| compound | symmetry | method | result |
|---|---|---|---|
| tetragonal CdIn2SiAs4 | I-42m, No. 121 | r2SCAN+rVV10 | hole effective mass in the ab plane 0.51 m0; mh* (∥ c) 0.42 m0 |
| cubic HfMo7 | Im-3m, No. 229 | r2SCAN meta-GGA | average Bader volume per Hf atom 12.9 Å3; average Bader volume per Mo atom 16.6 Å3 |
| monoclinic PtS2Cl2 | C2/m, No. 12 | r2SCAN+rVV10 | conduction-band effective mass along c 0.44 m0; electron effective mass me* along the b direction 1.4 m0 |
| monoclinic Ce5UN6 | C2/m, No. 12 | r2SCAN meta-GGA | net magnetic moment μ 0.00 μB/atom |